At the HSE level, a Si dangling bond (backed by three N) with the Si replaced by As, near the interface of Si3N4 on the polar faces of GaN (1.0 Å inside the a-Si3N4 layer, measured from interface 2 with the N-face (000-1) of GaN) (remark: one site in one model) shows a net spin moment (charge state +1) of 1 μB, a length of the As atom's shortest bond, to N (charge state +1) of 1.821 Å, an intrinsic atomic orbital (IAO) charge of the As atom (charge state +1) of 1.03 e and a largest Hirshfeld spin of one atom, on N (charge state +1) of 0.67 μB.

At the HSE level, an O vacancy with added S near the interface of amorphous SiO2 on amorphous InGaZnO4 (6.4 Å into the amorphous InGaZnO4 from interface 1) (remark: one site in one model) shows a net spin moment (charge state +2) of 0.00 μB, a length of the S atom's shortest bond, to O (charge state +2) of 1.628 Å and an intrinsic atomic orbital (IAO) charge of the S atom (charge state +2) of 0.28 e.

At the HSE level, a Ga vacancy near the interface of Al2O3 on In0.5Ga0.5As(110) (9.1 Å into the In0.5Ga0.5As from interface 2, the lower (110) face of In0.5Ga0.5As against Al2O3, at a site bonded to 4 As) (remark: one site in one model; the defect moves or rebonds away from this site) shows a net spin moment (charge state +1) of 0.00 μB and a shortest distance across the vacancy, As-As (charge state +1) of 2.47 Å.

At the HSE level, a complex of added sulfur and a trivalent carbon center (back-bonded to three Si) near the interface in SiO2-covered polar-face 4H-SiC (at a depth of 0.9 Å in 4H-SiC, measured from interface 2 between its C face (000-1) and SiO2) (remark: one site in one model; its depth differs with its charge) shows a net spin moment (charge state +1) of 0.00 μB, a length of the S atom's shortest bond, to C (charge state +1) of 1.694 Å and an intrinsic atomic orbital (IAO) charge of the S atom (charge state +1) of 0.40 e.

According to HSE, Al_In near the a-Al2O3/a-In3GaZn2O8 interface (site in the amorphous Al2O3 film, 0.1 Å off interface 1, CN = 5 (O)) (remark: one site in one model) has a net spin moment (charge state +2) of 0.00 μB, a length of the Al atom's shortest bond, to O (charge state +2) of 1.758 Å and an intrinsic atomic orbital (IAO) charge of the Al atom (charge state +2) of 1.33 e.

According to HSE, an O vacancy with 2 N in place of 2 O beside it near the interface of amorphous HfO2 on amorphous In2O3 (z = 2.4 Å into amorphous In2O3, with z = 0 at interface 1) (remark: one site in one model; the defect moves or rebonds away from this site) has a net spin moment (charge state +6) of 0.00 μB.

At the HSE level, interstitial H near the interface of amorphous Al2O3 on ZnO(11-20) (2.7 Å from interface 1 in a-Al2O3, bonded to 1 O for q = +1 and to 2 Al for q = -1) (remark: one site in one model) shows a net spin moment (charge state 0) of 1 μB, a length of the H atom's shortest bond, to Al (charge state 0) of 1.629 Å, an intrinsic atomic orbital (IAO) charge of the H atom (charge state 0) of -0.25 e and a largest Hirshfeld spin of one atom, on O (charge state 0) of 0.72 μB.

According to HSE, an N dangling bond (backed by three Ga) with added F near the interface of Al2SiO5 on GaN(0001) (1.2 Å into the GaN from interface 2, the N face, (000-1), of GaN against Al2SiO5) (remark: one site in one model) has a net spin moment (charge state +2) of 0.00 μB, a length of the F atom's shortest bond, to N (charge state +2) of 1.434 Å and an intrinsic atomic orbital (IAO) charge of the F atom (charge state +2) of -0.20 e.

According to r2SCAN+rVV10, one F atom on free-standing graphene with a Stone-Thrower-Wales defect (at the penetration transition state) (remark: bonds of the sheet break open) has a net spin moment of 1 μB.